## RbAg2I3 (Cmcm)
GGA-PBEsol results
v$_t$ (polycrystal): 1.082 km/s
Debye temperature Θ$_D$ from the average sound velocity: 107.8 K